Simulation summary

In2Sb2S3Te3 [Cm] by PET-OMat-S+D3(BJ) (machine-learned potential) => wavenumber of the lowest-lying optical phonon at the Brillouin zone centre (negative if imaginary) 40.33 1/cm
magnesium metavanadate [C2/m] by PBE => cell volume per atom 13.8 Å3/atom
Na3LiNb4O12 [C2] by MACE-MPA-0+D3(BJ) (machine-learned potential) => θ_D from the mean sound velocity 350.0 K
C2 Hf4 N3 Ti1 [Cm], neutral missing N atom (site 1 of 3), periodic cell with 30 atoms by PBEsol => density of states N(E) averaged over approximately E_F ± 0.4 eV 0.252 states/eV per atom
potassium hydrogen sulfide [P2_1/m] by HSE06 => calculated VBM–CBM gap 4.56 eV
KYC4 [C2/m] by HSEsol => calculated minimum direct band gap 3.810 eV
As2 In5 Sb3(11-20) [R3m], slab thickness = 4.5 Å by PET-OMat-S (machine-learned potential) => γ_surf 0.31 J m-2
Al6 Co1, (001) slab, around 13 Å in thickness by optB86b-vdW => density of states N(E) averaged over approximately E_F ± 0.2 eV 0.444 states/eV per atom
IrO2 [P42/mnm] by PBE => E_form -0.80 eV atom⁻¹ [measured: formation enthalpy -57.7 kcal/mol (TiO2 type, 298 K)]
Cd3 Te4 Zn1 [P-43m] by Stillinger-Weber (force field) => cell volume per atom 32.5 Å3/atom
nickel monosilicide, (001) slab, ~8 Å thick, outermost Si replaced by Ge by rev-vdW-DF2 => work function φ 4.75 eV
Al2 Ni1 [C2/m] by LDA => calculated VBM–CBM gap 0.00 eV